Calculated properties

Task: estimate the DFT (PBEsol) result for the (001) surface of Ca4FeO5 (I4/m) (9.4 Å film).
Answer: vacuum work function 1.93 eV

Task: estimate the hybrid DFT (HSE06) result for a (0 1 0)-oriented surface of TlLi₂Cl₃ (Immm) (10.2 Å thick film).
Answer: IP 7.36 eV

Q: What does DFT (r2SCAN) give for a neutral Fr interstitial in FrSnBr3 (Pm-3m) (35-atom cell, from the pure elements) (remark: doubtful)?
A: The E_form is 0.09 eV.

Task: estimate the optB86b-vdW result for a (1 0 0)-oriented surface of NiPt₂ (I4/mmm) (8.1 Å thick film) (remark: doubtful).
Answer: vacuum work function 5.34 eV